First-principles data

InF3(01-12), ligand transfer F* + BBr3 → Br* + BFBr2, which hands Br to a top In atom (originally bonded to 6 F), 1.17 nm² cell / rev-vdW-DF2//r2SCAN+rVV10 (remark: r2SCAN+rVV10 missed its lab check on barriers; no saddle was found) / activation barrier relative to the adsorbed state: 0.31 eV
intermediate formed when BBr3 undergoes gas-phase ligand exchange with BCl3 to yield BBr2Cl and BBrCl2, in the singlet state, with the new bonds and those yet to be cleaved / PW6B95-D3(BJ)//ωB97X-D3(BJ) (remark: not checked against measurements) / enthalpy relative to the separated reactants at 298 K: 59.4 kJ/mol
amorphous In-Ga oxide (In:Ga = 1:2), Ga atom (bonded to 5 O at 1.89 to 2.12 Å), defect-free, quenched sample 5 / HSE06 on r2SCAN geometries (remark: such values missed their lab check; a learned potential made the glass) / C_Q(⁷¹Ga): -22.7 MHz
interstitially incorporated Ca in amorphous In2O3, q = +2 e, averaged over the simulation cells / PBEsol on r2SCAN geometries (remark: not checked against measurements; a learned potential made the glass) / effective migration barrier over 10 Å, measured from the lowest site: 2.53 eV